Computed values

Calculations on Ba2Sb2O7 in #74 with HSE06 hybrid DFT yield a volume of 15 Å³/atom.